- C (carbon) (Fd-3m), aluminum-vacancy complex, charge 0, spin 1/2, about Cs symmetry, nucleus: C with 3 C at 1.51 to 1.52 Å and 1 Al at 2.06 Å, with the most spin: HSE06 isotropic ¹³C hyperfine coupling a 112 MHz, axial ¹³C hyperfine coupling b (A∥ = a + 2b) 35.1 MHz, net spin on the atom (in its Voronoi cell) 0.311 electrons, net s spin on the atom (in its PAW sphere) 0.021 electrons, net p spin on the atom (in its PAW sphere) 0.192 electrons
- 4H-silicon carbide, oxygen dopant on a carbon site complexed with a carbon-on-silicon antisite defect, 4H polytype, charge +1, spin 1/2, on the hexagonal site of C and the quasi-cubic site of Si, about Cs symmetry, nucleus: C with 4 Si at 1.88 to 1.90 Å, 4.42 Å from the atom with the most spin: r2SCAN on HSE06 geometries (remark: in a test radical the isotropic part was over 25% off the all-electron value) isotropic ¹³C hyperfine coupling a 18.8 MHz, axial ¹³C hyperfine coupling b (A∥ = a + 2b) 1.76 MHz